Computed values

TaPtCu (Pnma) / DFT-r2SCAN / mass per unit volume 16.33 g/cm3 / ΔE vs. competing phases 43 meV atom⁻¹ / cohesion energy 6.27 eV atom⁻¹ / electronic DOS g(E_F) 0.29 per eV per atom
ScSbO₄ (I4₁md) / DFT-r2SCAN / mass per unit volume 5.39 g/cm3 / cohesion energy 5.52 eV atom⁻¹
Sr₃PtTe₄ (Pmma) / DFT-r2SCAN / mass per unit volume 5.75 g/cm3 / ΔE vs. competing phases 170 meV atom⁻¹ / cohesion energy 3.97 eV atom⁻¹
Ca₃ScAlSb₄ (P-4m2) / DFT-r2SCAN / mass per unit volume 3.57 g/cm3 / ΔE vs. competing phases 314 meV atom⁻¹ / cohesion energy 3.40 eV atom⁻¹ / electronic DOS g(E_F) 0.49 per eV per atom
Mg₄TaN₄ (C2/m) / DFT-r2SCAN / mass per unit volume 5.14 g/cm3 / ΔE vs. competing phases 106 meV atom⁻¹ / cohesion energy 4.80 eV atom⁻¹ / electronic DOS g(E_F) 0.17 per eV per atom
Al₂WO₆ (Pbcn) / r²SCAN+U / mass per unit volume 6.49 g/cm3 / ΔE vs. competing phases 16 meV atom⁻¹
Zn₂ZrTiTe₆ (Pmn2₁) / r²SCAN+rVV10 / mass per unit volume 6.00 g/cm3 / ΔE vs. competing phases 50 meV atom⁻¹ / cohesion energy 3.66 eV atom⁻¹ / electronic DOS g(E_F) 0.16 per eV per atom
Ca₂MnVO₄ (P2/m) / r²SCAN+U / mass per unit volume 4.35 g/cm3
Zn₄In₂AsPTe₄ (Pmm2) / r²SCAN+rVV10 / mass per unit volume 5.54 g/cm3 / ΔE vs. competing phases 12 meV atom⁻¹ / cohesion energy 2.85 eV atom⁻¹
HfFeZn₂ (R3m) / DFT-r2SCAN / mass per unit volume 10.03 g/cm3 / ΔE vs. competing phases 48 meV atom⁻¹ / cohesion energy 3.67 eV atom⁻¹ / electronic DOS g(E_F) 0.42 per eV per atom
iron diselenide (P-42₁m) / DFT-r2SCAN / mass per unit volume 4.68 g/cm3 / ΔE vs. competing phases 169 meV atom⁻¹ / cohesion energy 3.39 eV atom⁻¹ [expt.: FeSe2 (Pnnm): density = 7.134 g/cm³ (300 K)]
Ni₇Fe₁₀O₂₄ (P-1) / DFT-r2SCAN / mass per unit volume 5.37 g/cm3 / ΔE vs. competing phases 23 meV atom⁻¹ / cohesion energy 5.06 eV atom⁻¹ / electronic DOS g(E_F) 0.20 per eV per atom
CaIr₂O₅ (P4₂/mnm) / DFT-r2SCAN / mass per unit volume 8.84 g/cm3 / ΔE vs. competing phases 89 meV atom⁻¹ / cohesion energy 5.27 eV atom⁻¹ / electronic DOS g(E_F) 0.35 per eV per atom
Sr₅P₂O₂ (Ima2) / DFT-r2SCAN / mass per unit volume 3.78 g/cm3 / ΔE vs. competing phases 36 meV atom⁻¹ / cohesion energy 4.39 eV atom⁻¹
ScAlNb2Te6 (R-3m) / r²SCAN+rVV10 / mass per unit volume 6.07 g/cm3 / ΔE vs. competing phases 30 meV atom⁻¹ / cohesion energy 4.41 eV atom⁻¹
V₅Mn₄Al₂Si (P-3m1) / DFT-r2SCAN / mass per unit volume 5.86 g/cm3 / ΔE vs. competing phases 72 meV atom⁻¹ / cohesion energy 4.35 eV atom⁻¹ / electronic DOS g(E_F) 0.20 per eV per atom
BaZrNbSe₅ (C2/m) / DFT-r2SCAN / mass per unit volume 5.46 g/cm3 / ΔE vs. competing phases 124 meV atom⁻¹ / cohesion energy 4.82 eV atom⁻¹ / electronic DOS g(E_F) 0.09 per eV per atom
MnCo₂Ir (Pmmm) / DFT-r2SCAN / mass per unit volume 12.32 g/cm3 / ΔE vs. competing phases 27 meV atom⁻¹ / cohesion energy 5.16 eV atom⁻¹ / electronic DOS g(E_F) 0.79 per eV per atom
MnFeF₅ (Pmma) / r²SCAN+U / mass per unit volume 3.67 g/cm3 / ΔE vs. competing phases 30 meV atom⁻¹
Co₃O₂F₄ (P2₁) / DFT-r2SCAN / mass per unit volume 4.93 g/cm3 / ΔE vs. competing phases 21 meV atom⁻¹ / cohesion energy 4.45 eV atom⁻¹
FeRu (P6₃/mmc) / DFT-r2SCAN / mass per unit volume 10.04 g/cm3 / cohesion energy 5.35 eV atom⁻¹ / electronic DOS g(E_F) 0.782 per eV per atom
TiCo₂Zn (Fm-3m) / DFT-r2SCAN / mass per unit volume 7.86 g/cm3 / ΔE vs. competing phases -27 meV atom⁻¹ / cohesion energy 4.19 eV atom⁻¹ / electronic DOS g(E_F) 0.44 per eV per atom
Mn₃Hg (P-4m2) / DFT-r2SCAN / mass per unit volume 9.14 g/cm3 / ΔE vs. competing phases 68 meV atom⁻¹ / cohesion energy 2.47 eV atom⁻¹ / electronic DOS g(E_F) 0.49 per eV per atom
ScGaTe₂Se (P2₁/m) / r²SCAN+rVV10 / mass per unit volume 5.16 g/cm3 / ΔE vs. competing phases 11 meV atom⁻¹ / cohesion energy 4.07 eV atom⁻¹
CaV₂O₅ (Pmmn) / r²SCAN+U / mass per unit volume 3.69 g/cm3 / ΔE vs. competing phases -16 meV atom⁻¹
SrCoO₂F (P2₁/c) / r²SCAN+U / mass per unit volume 5.15 g/cm3 / ΔE vs. competing phases 50 meV atom⁻¹
Ca₃La₂N₄ (C2/c) / DFT-r2SCAN / mass per unit volume 4.41 g/cm3 / ΔE vs. competing phases 65 meV atom⁻¹ / cohesion energy 4.84 eV atom⁻¹
Pt₃AlO₂ (P-3m1) / DFT-r2SCAN / mass per unit volume 14.83 g/cm3 / ΔE vs. competing phases 38 meV atom⁻¹ / cohesion energy 5.82 eV atom⁻¹ / electronic DOS g(E_F) 0.68 per eV per atom
FeCrTe₅ (Pnnm) / r²SCAN+rVV10 / mass per unit volume 6.68 g/cm3 / ΔE vs. competing phases 51 meV atom⁻¹ / cohesion energy 3.18 eV atom⁻¹ / electronic DOS g(E_F) 0.45 per eV per atom
LiMgGaAlPbBi (P3m1) / DFT-r2SCAN / mass per unit volume 5.49 g/cm3 / ΔE vs. competing phases 312 meV atom⁻¹ / cohesion energy 2.43 eV atom⁻¹ / electronic DOS g(E_F) 0.30 per eV per atom
SiO2 (P2/m) / DFT-r2SCAN / mass per unit volume 3.98 g/cm3 / ΔE vs. competing phases 235 meV atom⁻¹ / cohesion energy 6.24 eV atom⁻¹ [expt.: SiO2 (hexagonal): density = 2650 kg/m³ (298 K); SiO2 (phase not stated): cohesive energy = 6.43 eV per atom (heats of formation)]
K₄Si₂(OH)F₁₁ (P2₁2₁2₁) / DFT-r2SCAN / mass per unit volume 2.77 g/cm3 / ΔE vs. competing phases 11 meV atom⁻¹ / cohesion energy 4.63 eV atom⁻¹